Calculated properties

r2SCAN on HSE06 geometries run on diamond cubic silicon, defect pair of a Te substitutional and an Au substitutional, charge +1, spin 1, about C3v symmetry, nucleus: Si with 4 Si at 2.35 to 2.36 Å, 7.71 Å from the atom with the most spin, mean of 6 alike (remark: the ground state is unsure) finished: spin-up minus spin-down electron count in the atom's Voronoi cell = 0.016 electrons
HSE06 run on an O vacancy with added 2 H near the interface of amorphous La2O3 on amorphous SiO2, 0.5 Å into the amorphous La2O3 from interface 1 (remark: one site in one model; its depth differs with its charge; not checked against measurements) finished: binding energy of 2 H atoms relative to separate interstitials 3.5 Å into amorphous SiO2 (positive if bound), Fermi level at the amorphous La2O3 conduction-band edge = -0.43 eV
PBEsol on HSE06 geometries run on 4H-silicon carbide, defect pair of a Mg substitutional on Si and a B substitutional on Si, 4H polytype, charge -1, spin 1, on the quasi-cubic site of Si and the quasi-cubic site of Si, about C1 symmetry, nucleus: C with 1 B at 1.78 Å and 3 Si at 1.88 to 1.90 Å, 2.63 Å from the atom with the most spin (remark: the ground state is unsure) finished: isotropic ¹³C hyperfine coupling constant = 24.9 MHz, dipolar ¹³C hyperfine coupling constant T (A∥ = a_iso + 2T) = 4.80 MHz, spin-up minus spin-down electron count in the atom's Voronoi cell = 0.106 electrons
G0W0@ωB97X-D3(BJ)//ωB97X-D3(BJ) run on gaseous As(CF3)2, name: bis(trifluoromethyl)arsenic (remark: not checked against measurements) finished: electron binding energy of occupied level 13, numbered downward from the highest with degenerate levels taken together = 21.9 eV, electron binding energy of occupied level 14, numbered downward from the highest with degenerate levels taken together = 23.7 eV, electron binding energy of occupied level 15, numbered downward from the highest with degenerate levels taken together = 24.1 eV, electron binding energy of occupied level 16, numbered downward from the highest with degenerate levels taken together = 24.2 eV, electron binding energy of occupied level 17, numbered downward from the highest with degenerate levels taken together = 38.4 eV, electron binding energy of occupied level 18, numbered downward from the highest with degenerate levels taken together = 41.1 eV
r2SCAN run on PtCoO2 (platinum cobalt oxide) (R-3m, rhombohedral), (0001) surface plane, delafossite structure, 17.8 Å slab, relaxed in the 1×1 cell, cut between atomic planes 2.00 Å apart, with O outermost on one side and Pt on the other, on the side cut with O outermost, for the O atom 1.88 Å below the outermost atom (remark: r2SCAN probably overstates the clean faces' magnetism) finished: vertical shift from the bulk lattice site (positive towards the vacuum) = 0.01 Å, displacement parallel to the surface from the ideal bulk site = 0.01 Å, partial charge from Bader analysis = -0.97 e, closest O-Co contact = 1.914 Å, atomic magnetic moment = 0.01 μ_B
LAK on r2SCAN geometries run on non-crystalline In–Ga–Zn oxide with [In]:[Ga]:[Zn] = 3:2:1, O atom (of a hydroxyl; neighbours Ga at 2.04 Å (which has 5 O), Zn at 2.19 Å (5 O), In at 2.21 Å (7 O); H at 0.974 Å; 0.97 Å from the defect) at interstitial H (charge +1; as a hydroxyl; nearest metals Zn at 2.3 Å, Ga at 2.4 Å, In at 2.6 Å, Ga at 3.0 Å and In at 3.0 Å) (remark: such values missed their lab check; a learned potential made the glass) finished: C_Q(¹⁷O) = -5.34 MHz, electric field gradient asymmetry parameter = 0.42
r2SCAN+rVV10//rev-vdW-DF2 run on reaction Si(CH3)(N(C(CH3)(NCH3))(CH3))* → SiN(C(CH3)(NCH3))(CH3)* + CH3* on Ni(111) (remark: not checked against measurements) finished: ΔEr (each adsorbed species calculated separately) = 0.46 eV
r2SCAN run on Mo3Si (trimolybdenum silicide) (Pm-3n, cubic), free-standing (110) slab, 1.12 nm thick,, 13 atomic layers, both faces Si-terminated finished: optimized spacing between layers 1 and 2, counted from the top surface = 0.554 Å, optimized spacing between layers 2 and 3, counted from the top surface = 0.957 Å, optimized spacing between layers 3 and 4, counted from the top surface = 0.849 Å
r2SCAN on HSE06 geometries run on ferroelectric orthorhombic hafnium oxide, Mg substitutional on Hf, charge -1, spin 1/2, about C1 symmetry, nucleus: Hf with 7 O at 2.02 to 2.26 Å, 2.26 Å from the atom with the most spin (remark: this charge is never the stable one; the electron may be partly the host's own; the isotropic part lacks core polarization) finished: Hf-177 isotropic HFCC = -15.3 MHz, ¹⁷⁷Hf anisotropic hyperfine parameter b (A∥ = a + 2b) = -0.61 MHz
PBEsol ΔSCF on r2SCAN+rVV10 geometries run on bare In0.5Ga0.5As(110), N atom (bonded to 2 H and N, and to Ga of the surface) of intact adsorbed N2H4, coverage 0.69 per nm² (remark: not checked against measurements; the alloy is an ordered stand-in) finished: chemical shift ΔEb of the nitrogen 1s binding energy relative to nitrogen bonded to 2 hydrogen atoms and to nitrogen in N2H4 vapour = -0.34 eV
r2SCAN-D4//ωB97X-D3(BJ) run on the gas-phase ligand exchange Hf(N(CH3)2)3Cp + Al(CH3)3 → Hf(N(CH3)2)2(CH3)Cp + Al(N(CH3)2)(CH3)2 (remark: not checked against measurements) finished: 298 K reaction enthalpy = 0.1 kJ/mol
rev-vdW-DF2//r2SCAN+rVV10 run on amorphous SiO2 surface bearing 4.1 OH per square nanometer, etch step (*O)2SiCl2 + HCl(g) + H2O(g) → (*O)SiCl3 + *OH + H2O(g) (HCl breaking the Si-O back bond, with H2O as the proton's relay; once the site has reacted with 1 HCl), at the Si that starts bonded to O at 1.60, O at 1.61, Cl at 2.02 and Cl at 2.04 Å, whose 1.61 Å bond breaks, 1.45 nm² cell (remark: not checked against measurements; a proton is already shared or passed in the adsorbed state; one patch of a glass that a learned potential made; one site of one small amorphous model; the surface is metastable, as it has a lower form) finished: E_coads (both molecules before reaction, negative when bound) = -1.22 eV
LC-ωPBE-D3(BJ)/SMD//B3LYP-D4 run on Sc–O bond cleavage in Sc(OH)2(H2O)-OSc(OH)2(H2O) (a cluster model of Sc2O3) by H2O2 in aqueous solution with the reagent's O–O bond left intact, 3 further explicit waters, etchant at 1 mol/L, an alternative to the lowest path found, a path on which the metal first binds the new group (remark: this method missed its lab check; the metal has fewer neighbors than in many solids, so may react far more easily than its film; the metal may hold too few waters; ωB97M-V's barriers on metals are below measured ones; forms with a further bridge, which can be much lower, were left out) finished: effective activation Gibbs energy at 25 °C (maximum rise above the lowest preceding minimum, reactants included) = 52.1 kJ/mol
optB88-vdW//rev-vdW-DF2 run on reaction Rh(EtCp)(cod)* → Rh(EtCp)* + cod* on Rh(211) precovered with 7.9 NH per nm², 1.78 nm² cell, cod: 1,5-cyclooctadiene (remark: the same calculation in rev-vdW-DF2 missed its lab check on clean surfaces' barriers; DFT didn't follow the whole path) finished: forward activation barrier from the adsorbed reactant = 1.72 eV, energy of the activated complex relative to the reactant in the gas phase = 0.56 eV
r2SCAN+rVV10//rev-vdW-DF2 run on reaction Ir(MeCp)(cod)* + O* → Ir(cyclo[CH2CH2CHCHCH2CHCHCH])(MeCp)* + OH* on Ir(100), cod: 1,5-cyclooctadiene (remark: the same calculation in rev-vdW-DF2 missed its lab check) finished: activation energy relative to the separately adsorbed reactants = 1.04 eV
transition-state theory on r2SCAN+rVV10 run on hydrogen-passivated (2×1) reconstruction of the germanium (001) surface, outside the reaction site, reaction GeH3Cl(g) → GeH3* + Cl* (dissociative adsorption) at the two atoms of one dimer (bare Ge and bare Ge), 2.56 nm² cell (remark: this method missed its lab check on barriers) finished: log10 r (r in s⁻¹ per free site), from the gas phase at 1 Torr and 300 °C = 2.6, log10 r (r in s⁻¹ per free site), from the gas phase at 1 Torr and 400 °C = 2.5, log10 r (r in s⁻¹ per free site), from the gas phase at 1 Torr and 500 °C = 2.4, lg(k/s⁻¹), adsorbed state → TS, at 300 °C = 8.4, lg(k/s⁻¹), adsorbed state → TS, at 400 °C = 9.0, lg(k/s⁻¹), adsorbed state → TS, at 500 °C = 9.5
HSE06 run on monoclinic ZrO2 (P21/c), Ga on Zr's site next to Nb on Zr's site, charge -1, spin 1/2, about C1 symmetry, nucleus: O with 3 Zr at 2.15 to 2.27 Å and 1 Nb at 2.19 Å, 2.19 Å from the atom with the most spin finished: oxygen-17 hyperfine interaction tensor eigenvalue closest to zero = 4.85 MHz, principal component of A(¹⁷O) with the second-largest magnitude = 5.79 MHz, principal component of A(¹⁷O) with the largest absolute value = -6.24 MHz, A_iso^core(¹⁷O) = 1.67 MHz
DD-PBE0 on HSE06 geometries run on rutile tin dioxide, Tc substitutional on Sn, charge +1, spin 1, about C2h symmetry finished: total spin population on the O atoms = 0.33 electrons, total spin population on the Sn atoms = 0.06 electrons, total spin population on the Tc atoms = 1.61 electrons
HSE06 on r2SCAN geometries run on amorphous GaZnO_x (Ga/Zn = 1/2), O atom (bonded to 3 Zn; 2.81 Å from the defect) at an O vacancy with one H 3.9 Å away (charge -1; as H on metal; the missing O was bonded to 1 Ga and 3 Zn; the metals nearest to the vacant site are Zn at 1.5 Å, Zn at 1.6 Å, Zn at 1.8 Å, Zn at 2.0 Å and Zn at 3.3 Å) (remark: such values missed their lab check; a learned potential made the glass; metals trap two of the electrons, and in HSE06 such forms are almost never as stable as charge +1) finished: C_Q(¹⁷O) = 4.51 MHz
HSE06 on r2SCAN geometries run on amorphous InZnO_x (In/Zn = 5/1), O atom (bonded to 3 In and 1 Zn at 2.09 to 2.21 Å), defect-free, quenched sample 6 (remark: such values missed their lab check; a learned potential made the glass) finished: C_Q(¹⁷O) = -1.90 MHz
HSE06 run on ordered AlSb0.75As0.25 (P-43m, cubic), Pd substitutional on Al, an ordered alloy finished: 300 K emission peak width (FWHM) for capture of a CBM electron by the 0 charge state = 0.23 eV
r2SCAN run on hexagonal gallium nitride, defect pair of a N vacancy defect and a Zn substitutional on Ga, charge 0, atom: Zn with 3 N at 1.97 Å, part of the defect (remark: the vacancy's electrons may be shared out unevenly) finished: ground-state Bader charge of Zn = 0.97 e
harmonic transition-state theory on RPBE//rev-vdW-DF2 run on CH3C(CH2)NCH2(ads) → CH3C(CH2)NCH(ads) + H(ads) on NiSi(010) (Ni/Si termination, b < a < c) finished: log10(kf/s⁻¹) at 200 °C = -2.6, log10(kf/s⁻¹) at 300 °C = 0.2, log10(kf/s⁻¹) at 400 °C = 2.1, log10 of the reverse rate constant in s⁻¹ at 300 °C, per site at unit coverages = 5.3, log10 of the reactive uptake coefficient per gas-surface collision at T = 300 °C = -1.0
PBEsol on HSE06 geometries run on Si3N4/Si(001) interface, N vacancy (charge 0; spin moment 1 μB; 4.3 Å into the amorphous Si3N4 from the interface; nearest its centre are Si at 1.6 Å, Si at 1.7 Å and Si at 2.0 Å) in a stack (remark: atoms' shifts narrowly missed their lab check; one small model of the interface) finished: initial-state ΔBE(N 1s) due to the defect (single atom, higher ΔBE of 2 site types 2.9 Å from defect center) = 0.19 eV, initial-state N 1s core-electron binding energy shift (ΔCEBE) induced by the defect on one atom lying 3.0 Å from its centre, the lower in value of 2 classes at that radius = -0.11 eV, initial-state ΔBE(N 1s) due to the defect (single atom, higher ΔBE of 2 site types 3.0 Å from defect center) = 0.09 eV, defect-induced N 1s BE shift in the initial-state approximation (one atom, 3.1 Å from the defect center) = 0.14 eV, defect-induced Si 2p BE shift in the initial-state approximation (one atom, 3.2 Å from the defect center) = 0.08 eV, defect-induced Si 2p BE shift in the initial-state approximation (one atom, 3.3 Å from the defect center) = 0.08 eV
rev-vdW-DF2 run on CH3OH adsorbed on Ru(10-15) precovered with 2.2 tmm per nm², 1.35 nm² cell, tmm: trimethylenemethane (remark: the layer rearranges into a lower form than its reference; the layer has a lower arrangement that the search missed; the search may have missed a lower arrangement of the layer) finished: net charge of the adsorbed species by Bader analysis = -0.03 e, adsorbate-induced work function change = -0.24 eV, largest harmonic frequency of the adsorbed species = 3141 cm^-1
ωB97X-D3(BJ) run on the transition state of the gas-phase protolysis RuF5 + CH3OH → Ru(CH3O)F4 + HF, quartet path finished: H-F distance (forming bond) = 1.06 Å, Mayer bond order of the forming H-F bond = 0.64
PBEsol + non-self-consistent spin-orbit coupling on rescaled r2SCAN geometries run on OsAl (Pm-3m, cubic), free-standing (100) slab, 1.05 nm thick,, 7 atomic layers, both faces Al-terminated, 300 K, current along [011] (remark: not checked against measurements) finished: Sharvin conductance per unit width with EF shifted by -0.2 eV = 11.4 G₀/nm, Sharvin conductance per unit width with EF shifted by -0.1 eV = 11.6 G₀/nm, Sharvin conductance per unit width with EF shifted by +0.1 eV = 9.90 G₀/nm, Sharvin conductance per unit width with EF shifted by +0.2 eV = 7.70 G₀/nm
LAK on r2SCAN geometries run on amorphous InGaZnO4 of low density (5.24 g/cm³), O atom (bonded to 1 Ga and 2 Zn; 3.14 Å from the defect) at an O vacancy (charge +2; the missing O was bonded to 1 In, 1 Ga and 1 Zn; nearest metals Ga at 2.4 Å, In at 2.5 Å, Zn at 2.6 Å, Ga at 2.8 Å and Zn at 3.3 Å) (remark: such values missed their lab check; a learned potential made the glass) finished: C_Q(¹⁷O) = 4.65 MHz
HSE06 on r2SCAN geometries run on amorphous InGaO_x (In/Ga = 1/2), O atom (bonded to 1 In and 2 Ga; 2.49 Å from the defect) at interstitial H (charge -1; as a hydroxyl; nearest metals Ga at 2.5 Å, Ga at 2.6 Å, In at 2.7 Å, In at 3.2 Å and Ga at 3.2 Å) (remark: such values missed their lab check; a learned potential made the glass; metals trap two of the electrons, and in HSE06 such forms are almost never as stable as charge +1) finished: C_Q(¹⁷O) = 5.29 MHz
PBEsol on r2SCAN geometries run on TaN (P-62m), Ca migration by the vacancy mechanism, on Ta's site, paired with a vacancy of Ta (remark: not checked against measurements; activation energies built on it missed their lab check) finished: barrier to migration parallel to the (001) plane = 3.86 eV, upper bound on the migration barrier for three-dimensional diffusion = 4.21 eV, highest transition-state energy among the impurity hops, referenced to the ground-state impurity–vacancy complex = 1.60 eV
HISS run on zinc blende Si0.5Ge0.5, Au substitutional on Si, an ordered alloy, net spin 2 μB at charge +1 and 1 μB at charge 0 (remark: the spin is unsure; such values missed their lab check) finished: 0 K emission peak width (FWHM) for capture of a CBM electron by the +1 charge state = 0.04 eV, emission FWHM at 0 K for hole capture in charge state 0 = 0.10 eV
transition-state theory on r2SCAN+rVV10 run on glassy HfSiO4, reaction Si-O + HCl → Si-Cl + H-O of one molecule with one Si-O bond, at one 1.65 Å bond picked as typical, with the attacked Si bonded to 4 O, and the leaving O to 1 Si and 2 Hf at angles of 125° and 137° to the bond (remark: not checked against measurements; a learned potential made the glass; the search is unsure in glasses with a metal; the highest of 2 saddles; rough, as the saddle's unstable mode wasn't resolved; leaves out any barrier to the bond's final parting; no tunnelling or back reaction) finished: common logarithm of the rate constant in s⁻¹ at T = 400 °C, given a molecule neighboring the bond = -0.7, base-10 logarithm of the per-bond reaction rate in s⁻¹ under equilibrium with the gas phase (p = 1 bar, T = 400 °C) = -16.2, common logarithm of the rate constant in s⁻¹ at T = 900 °C, given a molecule neighboring the bond = 4.9, base-10 logarithm of the per-bond reaction rate in s⁻¹ under equilibrium with the gas phase (p = 1 bar, T = 900 °C) = -7.2